{"compound": "clean monoclinic HfO2(-111) slab", "system": "C atom (bonded to 3 H and C) of intact adsorbed EtSH, adsorbed at a surface density of 0.76 × 10¹⁴ per cm²", "method": "r²SCAN on r²SCAN+rVV10 geometries", "remark": "at best metastable, as a reacted form is lower", "Bader charge on C in the ground state [e]": 0.01, "final-state partial charge on C from Bader analysis, including the charge of the core hole [e]": -1.11, "adsorbate's uptake of Bader electrons in response to core ionisation (overstates the charge transfer)": 0.12}
{"compound": "H/Ru(0001) (1 ML, fcc hollow)", "system": "C atom (in C6H12; bonded to 2 H and 2 C; one of 2 alike) of reacted 3-hexyne (turned into C6H11 (with H from the slab, on H and Ru)), adsorbed at a surface density of 0.99 × 10¹⁴ per cm²", "method": "r²SCAN on r²SCAN+rVV10 geometries", "remark": "other products may be lower", "Bader charge on C in the ground state [e]": 0.02, "final-state partial charge on C from Bader analysis, including the charge of the core hole [e]": -1.05, "adsorbate's uptake of Bader electrons in response to core ionisation (overstates the charge transfer)": 0.56, "initial-state ΔBE(C 1s) range across like atoms (max − min) [eV]": 0.13}
{"compound": "clean (100) surface of TiN", "system": "C atom (bonded to 3 H and C; one of 2 alike) of intact adsorbed 3-hexyne, adsorbed at a surface density of 0.86 × 10¹⁴ per cm²", "method": "r²SCAN on r²SCAN+rVV10 geometries", "remark": "a bond of the surface opens", "Bader charge on C in the ground state [e]": 0.10, "initial-state ΔBE(C 1s) range across like atoms (max − min) [eV]": 0.06}
{"compound": "dried non-crystalline SiO2 with strained, surface-exposed Si and free OH at an areal density of 1.4 nm⁻²", "system": "C atom (in CH3; bonded to 3 H, and to Si of the surface) of reacted HfCp2Me2 (split into C11H13Hf (on O) and CH3 (on Si)), adsorbed at a surface density of 0.69 × 10¹⁴ per cm²", "method": "r²SCAN on r²SCAN+rVV10 geometries", "remark": "one small patch, and a learned potential made the glass; the surface is metastable, as it has a lower form; other products may be lower", "Bader charge on C in the ground state [e]": -0.81, "final-state partial charge on C from Bader analysis, including the charge of the core hole [e]": -1.44, "adsorbate's uptake of Bader electrons in response to core ionisation (overstates the charge transfer)": 0.20}
{"compound": "pristine α-Al2O3(0001)", "system": "C atom (in C5H5; bonded to H and 2 C; one of 4 alike) of reacted ZrCp(NMe2)3 (split into C6H18N3Zr (on Al and O) and C5H5 (on Al)), adsorbed at a surface density of 0.73 × 10¹⁴ per cm²", "method": "r²SCAN on r²SCAN+rVV10 geometries", "remark": "other products may be lower", "Bader charge on C in the ground state [e]": -0.12, "final-state partial charge on C from Bader analysis, including the charge of the core hole [e]": -1.23, "adsorbate's uptake of Bader electrons in response to core ionisation (overstates the charge transfer)": 0.13, "initial-state ΔBE(C 1s) range across like atoms (max − min) [eV]": 0.23}
{"compound": "unpassivated silicon (100) in the p(2×2) tilted-dimer structure", "system": "C atom (bonded to 3 H and O) of intact adsorbed MeOH, adsorbed at a surface density of 0.85 × 10¹⁴ per cm²", "method": "r²SCAN on r²SCAN+rVV10 geometries", "Bader charge on C in the ground state [e]": 0.35}
{"compound": "Mo(110) (clean surface)", "system": "C atom (in C2H6Al; bonded to 3 H and Al, and to Mo of the surface) of the adsorbed product of the step AlMe3 → AlMe2* + Me*, adsorbed at a surface density of 0.89 × 10¹⁴ per cm²", "method": "r²SCAN on r²SCAN+rVV10 geometries", "remark": "the product may have lower forms", "Bader charge on C in the ground state [e]": -0.65, "final-state partial charge on C from Bader analysis, including the charge of the core hole [e]": -1.37, "adsorbate's uptake of Bader electrons in response to core ionisation (overstates the charge transfer)": 0.66}
{"compound": "clean (110) surface of RuAl", "system": "C atom (bonded to 3 F and C; one of 2 alike) of intact adsorbed hexafluoroacetylacetone (enol), adsorbed at a surface density of 1.00 × 10¹⁴ per cm²", "method": "r²SCAN on r²SCAN+rVV10 geometries", "Bader charge on C in the ground state [e]": 1.82, "final-state partial charge on C from Bader analysis, including the charge of the core hole [e]": 0.82, "adsorbate's uptake of Bader electrons in response to core ionisation (overstates the charge transfer)": 0.68, "initial-state ΔBE(C 1s) range across like atoms (max − min) [eV]": 0.06}